According to r²SCAN+rVV10//rev-vdW-DF2, the CH(a) + O(a) → OH(a) + C(a) step at the molybdenum (111) surface (remark: not checked against measurements) has a ΔrE for separately adsorbed species of 0.60 eV.

According to r²SCAN, LaRh3 (R-3m) (r2SCAN structure) has a (ρ₀λ)_a, constant mean free path of 11.3 ×10⁻¹⁶ Ω m², a resistivity–mean free path product for transport along c, constant-λ approximation of 13.7 ×10⁻¹⁶ Ω m² and a product of bulk resistivity and electron mean free path ρ0λ (constant λ, conductivity averaged over directions) of 12.0 ×10⁻¹⁶ Ω m².

At the r²SCAN with HSE06 band edges level, S at the N position (S_N) in β-trisilicon tetranitride (on the 2c site with 3 Si neighbours at a mean 1.73 Å) (remark: this method missed its lab check on levels) shows a ZPL energy for hole capture by the -1 charge state of 3.77 eV, a lattice relaxation energy for hole capture by the -1 charge state of 1.10 eV, an average phonon energy ⟨ħω⟩ for hole trapping at a defect of charge -1 of 73 meV, a Huang–Rhys factor S (lower bound, hole capture, q = -1) of 15.1, a classical energy barrier for hole capture by multiphonon emission at charge -1 of 1.62 eV and a free-to-bound emission linewidth at 300 K (hole capture in charge state -1) of 0.71 eV.

According to PBE0-D3(BJ)/SMD//B3LYP-D4, wet-chemical scission of the organosilicate low-k model compound SiF₃–CH₃ at its Si–C bond by OH⁻ plus N(CH₃)₄⁺ in aqueous medium (3 further explicit waters, etchant at 1 mol/L, its parts already together, associative path) (remark: this method missed its lab check) has a ΔG‡(25 °C, largest rise from reactants or any earlier minimum) of 142.6 kJ mol⁻¹ and a log10 of the per-bond transition state theory rate in s⁻¹ at 25 °C with 1 M preformed etchant complex of -12.2.

According to r²SCAN, interstitial H atom in the vicinity of the a-HfO₂/a-Al₂O₃ interface (4.6 Å into the amorphous Al2O3 from interface 2, bonded to 1 O at charge +1, bonded to 2 Al at charge -1) (remark: one site in one model; shallow levels aren't counted) has a stable charge state q at EF = EV (amorphous HfO₂) of 1 e and a thermodynamically stable charge state for EF at the a-HfO₂ CBM of -1 e.

At the r²SCAN level, a Ga atom (bonded to 5 O at 1.89 to 2.04 Å) in amorphous InGaZnO₄ cooled from the melt at 3 K/ps (defect-free, quenched sample 3) (remark: such values missed their lab check; a learned potential made the glass; the sign means little, as η is near 1) shows a ⁷¹Ga QCC (C_Q) of -8.6 MHz and an electric-field-gradient (EFG) asymmetry η of 0.90.

According to LDA, P21/c ZrO₂ with 6.25% of the cations replaced by Ge (clamped to the polar phase's (001) plane at -1% biaxial strain, in its own lowest orientation, one quasi-random Zr30Ge2O64 cell) (remark: not checked against measurements) has a shortest cell edge in the pseudocubic setting of 4.948 Å, an intermediate pseudo-cubic cell parameter of 5.176 Å and a largest pseudocubic lattice parameter of 5.269 Å.

According to B3LYP-D4/C-PCM, the intermediate in the aqueous oxidation of the Si-Si bond of SiH3-SiH3 (a cluster model of silicon) by HO2⁻ (3 further explicit waters, etchant at 1 mol/L, multistep oxidation; at this point: with the bond whole) has a Si–Si distance to the leaving group of 2.350 Å.

At the r²SCAN ΔSCF level, a Zn atom (neighbours O at 1.92, 1.93 and 2.05 Å; H at 1.64 Å; nearest metal In at 3.03 Å; 1.64 Å from the defect) at interstitial H (charge -1; as H on metal; nearest metals Zn at 1.6 Å, In at 1.9 Å, In at 3.0 Å, Zn at 3.3 Å and Zn at 3.3 Å) in amorphous In-Ga-Zn-O (In:Ga:Zn = 2:2:1) (remark: not checked against measurements; a learned potential made the glass; usually not the lowest form at this charge; includes a lasting rearrangement of the glass; without the cell's charged background, about 0.2 eV higher per unit of positive charge) shows a Zn 2p core-level shift (CLS) from the mean Zn binding energy in the pristine film of -0.14 eV.

At the RPBE level, the hcp Ru(0001)/3.5 Si atoms per nm²/hcp Ru(0001) junction (listed from the bottom up, close-packed rows parallel) (remark: the same calculation in r2SCAN missed its lab check; an idealized interface; the parted faces rebuild) shows a minimum work of separation of 4.19 J m-2.

At the DD-PBE0 on HSE06 geometries level, a F–H defect pair (Fᵢ–Hᵢ) in monoclinic zirconium oxide (No. 14) (charge +1, spin 1/2, about C1 symmetry, nucleus: F with 2 O at 2.14 to 2.31 Å and 3 Zr at 2.25 to 2.47 Å, part of the defect, 2.14 Å from the atom with the most spin) shows a ¹⁹F isotropic hfc constant of 304 MHz, a ¹⁹F axial hyperfine parameter (A∥ − a_iso)/2 of 153 MHz and a N↑ − N↓ in the atom's Voronoi cell of 0.078 electrons.

According to B2GP-PLYP-D3(BJ)//ωB97X-D3(BJ), the Br-loss channel forming SiCl₂Br⁻ in DEA to gaseous SiCl₂Br₂ (remark: not checked against measurements) has a thermochemical threshold at 0 K of 0.89 eV.

According to rev-vdW-DF2//r²SCAN+rVV10, (cyclopentadienyl)tris(dimethylamido)hafnium adsorbed on a full inhibitor layer of thiophene (bound by thiophene → C4H4S*; 2.7 per nm²), less one molecule per cell, on bare (110) face of tungsten (1.48 nm² cell) (remark: not checked against measurements; its electronic state is in doubt) has a non-dissociative adsorption energy (negative if bound) of -0.90 eV.

According to r²SCAN on HSE06 geometries, Ni at the Hf position (Ni_Hf) in monoclinic hafnium dioxide (No. 14) (charge -2, spin 1, about C1 symmetry, nucleus: O with 2 Hf at 1.99 to 2.01 Å and 1 Ni at 2.05 Å, 2.05 Å from the atom with the most spin) (remark: the sign means little, as η is near 1) has a ¹⁷O quadrupolar coupling constant CQ of -0.93 MHz.

According to RPBE//rev-vdW-DF2, the reaction CH3C(CH2)(CH3)NH2* → CH3C(CH2)CH3* + NH2* on Cu(111) has a forward barrier Ea,fwd, referenced to the adsorbed reactant of 1.01 eV.

According to HSE06 (relaxed in HSE06), interstitial H in non-crystalline In-Zn oxide of metal ratio In:Zn = 1:3 (remark: a learned potential made the glass; not checked against measurements; some of its traps are shallow in r2SCAN, and may ionise in a larger cell) has a standard deviation across sites of the energy of a hydroxyl next to two trapped electrons relative to the hydride in charge state -1 of 0.45 eV.

At the r²SCAN-D4/SMD//B3LYP-D4 level, the aqueous etch step in which H2O, aided by the F⁻ ion, breaks the Ge-Si bond of the SiGe model cluster Ge(SiH₃)(OH)₂-SiH₃ (3 further explicit waters, etchant at 1 mol/L, associative path) (remark: this method missed its lab check; ωB97M-V's barriers for Ge and SiGe are far above those from measured etch rates) shows a ΔG‡(25 °C, largest rise from reactants or any earlier minimum) of 125.1 kJ mol⁻¹ and a log₁₀(k_TST/s⁻¹) per bond (25 °C, [etchant] = 1 M) of -9.1.

At the ωB97M-V//ωB97X-D3(BJ) level, the gas-phase DI channel e⁻ + TaCl₄(NC₄H₈) → 2e⁻ + TaCl₃(NC₄H₈)⁺ + Cl (ligand: pyrrolidino) (remark: not checked against measurements) shows a thermochemical threshold at 0 K of 10.17 eV.

At the optB88-vdW//rev-vdW-DF2 level, the CH(a) + O(a) → OH(a) + C(a) step at the iridium (111) surface (remark: not checked against measurements) shows a ΔrE for separately adsorbed species of 0.75 eV.

At the rev-vdW-DF2 level, SiHCl adsorbed on Si-terminated C49-TiSi2(021) (axes a < c < b) shows a q_Bader(ads) of -0.05 e, a work function change upon adsorption at one adsorbate per 1.36 nm² of 0.04 eV and a wavenumber of the stiffest harmonic adsorbate mode of 2115 cm-1.

At the HSE06 level, H at the O position (H_O) in rutile germanium oxide (No. 136) (with the pure elements as reservoirs) (remark: not checked against measurements) shows a ΔHf (EF = E_VBM + Eg/2) of 3.22 eV, a most stable charge state with the Fermi level at midgap of 1 e and a formation energy (charge +1, Fermi level at VBM) of 1.32 eV.

At the scalar-relativistic PBE0 level, a single gas-phase pair of neutral I and Xe atoms (lowest electronic state found, relative to the separate atoms) (remark: not checked against measurements) shows a potential energy of interaction with the atoms 0.35 Å apart of 10199.7 eV, a potential energy of interaction with the atoms 0.4 Å apart of 7142.7 eV, a potential energy of interaction with the atoms 0.45 Å apart of 5127.6 eV, a potential energy of interaction with the atoms 0.5 Å apart of 3781.2 eV, a potential energy of interaction with the atoms 0.6 Å apart of 2104.4 eV and a potential energy of interaction with the atoms 0.7 Å apart of 1268.6 eV.

According to r²SCAN, the recoil ejection of H from the surface of non-crystalline SiO₂ having 1.4 free OH groups per nm² of surface (kick along the outward normal to the H atom, which has 1 H-O bond to the surface and is outermost, 1.45 nm² cell at 0 K) (remark: not checked against measurements; a learned potential made the glass) has an energy to remove a neutral H atom to infinity without relaxation of 5.36 eV.

According to optB86b-vdW on r²SCAN geometries, Mo migration by the interstitial mechanism in NiSi (Pnma) (axes b < a < c) (remark: not checked against measurements) has a migration energy along [010] of 3.02 eV, a migration energy in the (001) plane of 3.04 eV, an upper bound on the migration barrier for three-dimensional diffusion of 3.33 eV, a formation energy of the highest transition state for Mo migration, referenced to bulk Mo of 5.02 eV, a true interstitial energy above the ground-state configuration on a host lattice site of 2.32 eV and a migration barrier for purely interstitial diffusion, without occupying a host lattice site of 0.93 eV.